DFT results

| crystal | space group | functional | result |
|---|---|---|---|
| KPd2Sb2 | C2/m, no. 12 | r2SCAN+rVV10 | absorptive part of the interband relative permittivity at 3 eV 6.4; absorptive part of the interband relative permittivity at 5 eV 6.0 |
| La5Cu2Zn5 | C2/m, no. 12 | r²SCAN | absorptive part of the interband relative permittivity at 0.5 eV 101; absorptive part of the interband relative permittivity at 0.75 eV 66; absorptive part of the interband relative permittivity at 1 eV 47; absorptive part of the interband relative permittivity at 1.25 eV 32; absorptive part of the interband relative permittivity at 1.5 eV 22; absorptive part of the interband relative permittivity at 2 eV 14 |
| Nb2CSe | P63/mmc, no. 194 | r²SCAN | absorptive part of the interband relative permittivity at 3 eV 9.5; absorptive part of the interband relative permittivity at 5 eV 12 |
| Sc6PdGa5 | Cmmm, no. 65 | r²SCAN | absorptive part of the interband relative permittivity at 3 eV 14; absorptive part of the interband relative permittivity at 5 eV 10 |
| Ca2AgZn3Ge4 | P-4m2, no. 115 | r²SCAN | absorptive part of the interband relative permittivity at 3 eV 19; absorptive part of the interband relative permittivity at 5 eV 6.8 |
| Pd4Au3Sn2 | C2/m, no. 12 | r²SCAN | absorptive part of the interband relative permittivity at 0.5 eV 60; absorptive part of the interband relative permittivity at 0.75 eV 43; absorptive part of the interband relative permittivity at 1 eV 26; absorptive part of the interband relative permittivity at 1.25 eV 21; absorptive part of the interband relative permittivity at 1.5 eV 14; absorptive part of the interband relative permittivity at 2 eV 10 |
| Sc4O3N | Pm-3m, no. 221 | r²SCAN | absorptive part of the interband relative permittivity at 0.5 eV 37; absorptive part of the interband relative permittivity at 0.75 eV 7.0; absorptive part of the interband relative permittivity at 1 eV 3.4; absorptive part of the interband relative permittivity at 1.25 eV 1.8; absorptive part of the interband relative permittivity at 1.5 eV 1.5; absorptive part of the interband relative permittivity at 2 eV 0.86 |
| Ca6AgGa | I4/mmm, no. 139 | r²SCAN | absorptive part of the interband relative permittivity at 3 eV 3.5; absorptive part of the interband relative permittivity at 5 eV 3.6 |
| YMgZr | Pmmn, no. 59 | r²SCAN | absorptive part of the interband relative permittivity at 3 eV 12; absorptive part of the interband relative permittivity at 5 eV 4.7 |
| Sr2MgIrGa2 | Ibam, no. 72 | r²SCAN | absorptive part of the interband relative permittivity at 3 eV 9.0; absorptive part of the interband relative permittivity at 5 eV 4.6 |
| Nb3Ru3Ir2 | Pmmm, no. 47 | r²SCAN | absorptive part of the interband relative permittivity at 0.5 eV 101; absorptive part of the interband relative permittivity at 0.75 eV 63; absorptive part of the interband relative permittivity at 1 eV 49; absorptive part of the interband relative permittivity at 1.25 eV 35; absorptive part of the interband relative permittivity at 1.5 eV 34; absorptive part of the interband relative permittivity at 2 eV 34 |
| SrCa2Au4 | Immm, no. 71 | r²SCAN | absorptive part of the interband relative permittivity at 0.5 eV 37; absorptive part of the interband relative permittivity at 0.75 eV 20; absorptive part of the interband relative permittivity at 1 eV 17; absorptive part of the interband relative permittivity at 1.25 eV 15; absorptive part of the interband relative permittivity at 1.5 eV 14; absorptive part of the interband relative permittivity at 2 eV 13 |
| SrCu4Sb2 | P42/mnm | r²SCAN | absorptive part of the interband relative permittivity at 0.5 eV 26; absorptive part of the interband relative permittivity at 0.75 eV 25; absorptive part of the interband relative permittivity at 1 eV 22; absorptive part of the interband relative permittivity at 1.25 eV 20; absorptive part of the interband relative permittivity at 1.5 eV 24; absorptive part of the interband relative permittivity at 2 eV 17 |
| Fe5ZnGa2 | I4/mmm | r²SCAN | absorptive part of the interband relative permittivity at 0.5 eV 73; absorptive part of the interband relative permittivity at 0.75 eV 59; absorptive part of the interband relative permittivity at 1 eV 37; absorptive part of the interband relative permittivity at 1.25 eV 31; absorptive part of the interband relative permittivity at 1.5 eV 23; absorptive part of the interband relative permittivity at 2 eV 19 |
| LaNi2Cu | R3m, no. 160 | r²SCAN | absorptive part of the interband relative permittivity at 3 eV 13; absorptive part of the interband relative permittivity at 5 eV 5.4 |
| Ca2Pt3AgGa4 | P-4m2, no. 115 | r²SCAN | absorptive part of the interband relative permittivity at 0.5 eV 110; absorptive part of the interband relative permittivity at 0.75 eV 62; absorptive part of the interband relative permittivity at 1 eV 42; absorptive part of the interband relative permittivity at 1.25 eV 28; absorptive part of the interband relative permittivity at 1.5 eV 21; absorptive part of the interband relative permittivity at 2 eV 12 |